Simulation summary

gas-phase dissociative electron attachment e⁻ + Mo(tBu)Cl5 → Mo(tBu)Cl4 + Cl⁻ by r²SCAN-D4//ωB97X-D3(BJ) (remark: not checked against measurements; the neutral has a lower form) => thermodynamic threshold (T = 0 K) -1.93 eV
adsorbate-free α-Al2O3(0001), band of the skeletal bend at Al bonded to six O (mixed with the Hf-O stretch of O bonded to three Al and Hf; antisymmetric Al-O stretch of O bonded to three Al and Hf; one mode per cell) at the reacting site after the step HfCl4 → HfCl3* + Cl*, lateral cell size 1.4 nm² by DFT (PBEsol) (remark: not checked against measurements; the product may have lower forms; rough, from few k-points) => in-plane infrared intensity Ix + Iy per cell 230 km/mol
gas-phase dissociative ionization e⁻ + BMe(OMe) → BMe + OCH3⁺ (rearranged) + 2 e⁻ by B2GP-PLYP-D3(BJ)//ωB97X-D3(BJ) (remark: not checked against measurements) => thermodynamic threshold (T = 0 K) 11.95 eV
organosilicate glass (SiCOH) with two methyl groups to three Si (modelled as Si27C18O45H54), one CO2 molecule, at one cell's lowest site, centred 2.53 Å from the nearest atom of the undisturbed glass, closest contact O to H 2.45 Å by rev-vdW-DF2 on r²SCAN+rVV10 geometries (remark: not checked against measurements; the glass is a bond-switching model) => gas insertion energy E_ins (w.r.t. the free gas, negative for binding) -0.28 eV
amorphous mixed oxide of indium, gallium and zinc in the atomic proportions 4:1:1, H atom (neighbours In at 1.78 Å (which has 5 O); nearest O at 2.70 and 2.72 Å) at an O vacancy holding one H (charge 0; as H on metal; the missing O was bonded to 2 In, 1 Ga and 1 Zn; nearest metals Zn at 2.0 Å, In at 2.3 Å, In at 2.3 Å, Ga at 2.3 Å and Ga at 3.3 Å) by HSE06 on r²SCAN geometries (remark: not checked against measurements; a learned potential made the glass; it may ionize in a larger cell; this form is never the stable one in HSE06) => ¹H isotropic hyperfine parameter a 20.1 MHz, A_min(¹H) (hyperfine principal value of smallest magnitude) 19.1 MHz, ¹H HFCC (intermediate-magnitude principal component) 19.4 MHz, principal hyperfine parameter Aii of ¹H (largest in magnitude) 21.6 MHz
wurtzite BeO, Si on the Be site, defects of charge +2 at 1×10²⁰ cm⁻³, no scattering by free electrons or holes, mean over crystal directions by r²SCAN + T-matrix and Boltzmann transport (remark: this method missed its lab check on dopants that give free carriers; the defect's scattering is probably a little low) => relative reduction in κph (300 K) 46 %, thermal resistivity increment ΔW (300 K) 2.4 m K/kW
cubic Al3Sc [Pm-3m], Mo substituting for Al at the (111) antiphase boundary, 1/2[1-10] translation across the fault plane by r²SCAN (VASP) => QTAIM charge of Mo in the site adjacent to the fault plane -1.4 e, minimum Mo–Al separation for the site nearest the fault plane 2.776 Å, off-site shift Δr(Mo) at the site closest to the fault 0.06 Å, net atomic charge of Mo from Bader analysis, far from the fault -1.3 e, smallest molybdenum–aluminum separation well away from the fault 2.796 Å, off-center displacement of Mo far from the fault 0.00 Å
the reaction SiH3I* → SiH2I* + H* on Si-terminated PtSi(011) (axes b < a < c) by r²SCAN+rVV10//rev-vdW-DF2 (remark: not checked against measurements) => reaction energy at infinite separation of the adsorbed species -1.56 eV
an O vacancy in amorphous InGaZnO4, mean over O sites bonded to 2 In + 1 Ga + 1 Zn by DFT (r2SCAN) (remark: a learned potential made the glass; not checked against measurements) => relative energy with respect to the average oxygen site, charge +2 0.06 eV
otherwise H-covered Ge(001)-2×1, reaction SiH2Cl2(g) → SiH2Cl* + Cl* (dissociative adsorption; SiH2Cl goes to the Ge atom and Cl to the Si atom) at the two atoms of one dimer (bare Ge and bare Si), 2.56 nm² cell by rev-vdW-DF2//r²SCAN+rVV10 (remark: r2SCAN+rVV10 missed its lab check on barriers; a barrierless path may exist) => Ea from the adsorbed state 0.19 eV, TS energy vs. separated reactants -0.16 eV, energy barrier of the reverse step 1.55 eV, effective energy barrier (largest climb from any state to any later state on the path) 0.19 eV
triclinic ordered Hf0.5Zr0.5O2 [P-1], Si on the Hf site, ordered alloy by DD-RSH-CAM (remark: the carriers may be the host's own; a charge may not be stable; a further charge may be stable) => highest stable defect charge state 4 e
gaseous Rh(Me-amd)(C2H4)2, Me-amd: N,N'-dimethylacetamidinato by ωB97M-V//PBE0-D3(BJ) => multiplicity (2S + 1) of the ground state 1
isolated neutral N–V atom pair, lowest state found, E(AB) − E(A) − E(B) by scalar-relativistic r²SCAN (remark: not checked against measurements) => V(r = 0.1 Å) 11619.9 eV, V(r = 0.125 Å) 8128.2 eV, V(r = 0.15 Å) 5956.5 eV, V(r = 0.2 Å) 3453.7 eV, V(r = 0.25 Å) 2144.9 eV, V(r = 0.3 Å) 1413.3 eV
reaction Hf(HN(CH3)2)(N(CH3)2)N* → Hf(N(CH3)2)N* + HN(CH3)2* on Hf/N-terminated HfN(100) by harmonic transition-state theory on r²SCAN+rVV10//rev-vdW-DF2 (remark: the same calculation in rev-vdW-DF2 missed its lab check on barriers; the program warned about an electronic state) => log10 k_fwd (s⁻¹) at 200 °C 5.6, log10 k_fwd (s⁻¹) at 300 °C 6.7, log10 k_fwd (s⁻¹) at 400 °C 7.4, lg(k_rev/s⁻¹) at 300 °C, site-normalised, unit coverages 9.0
non-crystalline In-Ga oxide of metal composition In:Ga = 1:1, Ga atom (bonded to 4 O at 1.81 to 1.91 Å), pristine, quenched model 2 by HSE06 on r²SCAN geometries (remark: such values missed their lab check; a learned potential made the glass) => gallium-71 quadrupolar coupling C_Q -20.5 MHz
one In atom on free-standing pristine monolayer 1T-HfSe2 by HSE06+rVV10 on r²SCAN+rVV10 geometries (remark: the same calculation in r2SCAN+rVV10 missed its lab check) => adsorption energy at the most stable site, relative to the isolated atom (positive = bound) 2.19 eV
perovskite SrTiO3 with 1 Ta for Ti and 1 N for O in 4 formula units, lowest arrangement found, stress-free, space group P4, pseudocubic axes a ≤ b ≤ c by DFT (PBEsol) (remark: not checked against measurements; omits the quantum motion that keeps real SrTiO3 non-polar; includes local shifts around the defects) => mean polar displacement Δ_Ti along a 0.000 Å, mean polar off-centring of titanium along the b axis 0.000 Å, c component of the average Ti polar displacement 0.108 Å
the aqueous cleavage of the Si-Sn bond of SiF3-SnH3 (a cluster model of SiGeSn) by HF2⁻, 3 further explicit waters, etchant at 1 mol/L, associative path by LC-ωPBE-D3(BJ)/SMD//B3LYP-D4 (remark: this method missed its lab check) => G_rel of the 4th TS (H transfer, 25 °C, zero at separated reactants) -4.8 kJ/mol, Gibbs free energy of the product complex relative to the separated reactants at 25 °C -123.1 kJ/mol
Zr(NMe2)4 adsorbed on TiN(111), with a full layer of NH in the places of the next N, 0.68 intact molecules per nm² by r²SCAN+rVV10 (remark: not checked against measurements; an idealized termination) => binding energy to the surface (negative if bound) -0.90 eV
lanthanum-doped zinc blende Al0.75Sc0.25N, 12.5 at.% on the cation sublattice, zero pressure, one Al30Sc12La6N48 SQS by DFT (PBEsol) (remark: not checked against measurements) => a lattice parameter 4.626 Å
Mo(110) (clean) vs. a-Ta2O5 (4.7 OH nm⁻²), initial uptake of MoCl5 after the inhibitor pyridine (100 Pa; a full layer wherever it stays), under 10 Pa of precursor by transition-state theory on optB88-vdW//r²SCAN+rVV10 (no better than guessing on published processes) (remark: r2SCAN+rVV10 missed its lab check on sticking probabilities; first steps on ideal surfaces, not a film's selectivity; one patch of a glass that a learned potential made; the limits are for a further step that takes 1 s or no time; the slab has a lower form; this approach missed its lab check on selectivity; uptake on Mo(110) may be too high; uptake on Ta2O5 may be too high) => lower limit of log10 of the uptake-rate ratio Mo(110)/Ta2O5 at 400 °C -6.7, lower limit of log10 of the uptake-rate ratio Mo(110)/Ta2O5 at 550 °C -8.7, upper bound of log_10(r_Mo(110)/r_Ta2O5), r = uptake rate, at 400 °C 0.0, upper bound of log_10(r_Mo(110)/r_Ta2O5), r = uptake rate, at 550 °C 0.0
monoclinic HfO2 [P21/c], Cu on Hf's site, charge +1, spin 1, about C1 symmetry, nucleus: O with 3 Hf at 2.03 to 2.17 Å, 2.82 Å from the atom with the most spin by hybrid DFT (HSE06) (remark: a lower, rearranged state exists; the ground state is unsure) => ¹⁷O principal hyperfine coupling constant (smallest in magnitude) 0.28 MHz, ¹⁷O HFC principal value Aii (second largest in magnitude) -0.41 MHz, oxygen-17 hyperfine interaction tensor eigenvalue farthest from zero -7.56 MHz, core spin-polarisation contribution to A_iso(¹⁷O) 2.03 MHz
isolated neutral C–O atom pair, lowest state identified, spin-unrestricted SCF by scalar-relativistic r²SCAN (remark: spin-contaminated, so the true ground state's may differ) => twice the total spin projection (2S_z) at 0.35 Å 0.00, twice the total spin projection (2S_z) at 0.4 Å 0.00
isolated neutral Mo–Ba atom pair, lowest state found, E(AB) − E(A) − E(B) by scalar-relativistic PBE0 (remark: not checked against measurements) => V(r = 1.4 Å) 49.96 eV, V(r = 1.5 Å) 32.00 eV, V(r = 1.6 Å) 20.13 eV, V(r = 1.8 Å) 7.286 eV, V(r = 2 Å) 2.213 eV, V(r = 2.2 Å) 0.696 eV